Computed values

Crystal & Symmetry & System & Method & Remark & Result \\
\hline
trigonal Sc3In5BAl3N12 & P31m & - & r2SCAN & - & directional harmonic mean hole mass ⟨1/m_h*⟩⁻¹ 0.852 m_e \\
rhombohedral Pb5S3Te2 & R-3m & - & PBEsol & - & directional harmonic mean hole mass ⟨1/m_h*⟩⁻¹ 0.115 m_e \\
rhombohedral CdZn4S4Se & R3m & - & PBEsol & - & directional harmonic mean hole mass ⟨1/m_h*⟩⁻¹ 0.398 m_e \\
β-MgCl2 & - & two-dimensional crystal, 4 layers thick & rev-vdW-DF2 & - & directional harmonic mean hole mass ⟨1/m_h*⟩⁻¹ 5.532 m_e \\
tetragonal Cs2SnBr5Cl & I4mm & - & LDA & doubtful & directional harmonic mean hole mass ⟨1/m_h*⟩⁻¹ 0.928 m_e \\
monoclinic BiSbTe3 & Cm & two-dimensional crystal, 2 layers thick & r2SCAN+D4 & - & directional harmonic mean hole mass ⟨1/m_h*⟩⁻¹ 2.321 m_e \\
GaAl3Sb2As2 & Amm2 & - & PBEsol & - & directional harmonic mean hole mass ⟨1/m_h*⟩⁻¹ 0.128 m_e; VRH shear modulus G 33.74 GPa; Young's modulus E in the Hill approximation 85.46 GPa; frequency of the highest optical mode at Γ in the computed cell 350.5 cm^-1; ΔE_mix vs. Amm2 GaAl3As4 and Amm2 GaAl3Sb4 32.88 meV/atom; Poisson's ratio (Hill) 0.267 \\
tetragonal BaSrHf2O6 & I-42m & - & PBE & doubtful & directional harmonic mean hole mass ⟨1/m_h*⟩⁻¹ 2.193 m_e \\